Calculated properties

Within HSE06 on r²SCAN geometries, a Ga atom (bonded to 4 O; 3.01 Å from the defect) at an O vacancy holding two H (charge 0; as two H on metals; the missing O was bonded to 3 Ga; nearest metals Ga at 1.7 Å, Ga at 1.9 Å, Ga at 2.1 Å, Zn at 2.9 Å and Ga at 3.0 Å) in a-GaZnO (Ga:Zn = 5:1) (remark: such values missed their lab check; a learned potential made the glass) is found to have a quadrupole coupling C_Q of ⁷¹Ga of 17.8 MHz.